N substituting for the C atom at a dangling-bond site (three Si back bonds) near the interface between SiO2 and the polar faces of 4H-SiC, at a depth of 0.9 Å in 4H-SiC, measured from interface 2 between its C face (000-1) and SiO2
functional: HSE06
remark: one site in one model; not checked against measurements
passivation reaction energy (negative if exothermic) exchanging atoms with N2 molecules and graphite (Fermi level at mid-gap of 4H-SiC): -3.18 eV